formula	symmetry	method	remark	formation energy [eV/atom]
TiRhIr2Al8	P4/mmm	MS0	doubtful: it includes the strain energy of another functional's geometry	-0.51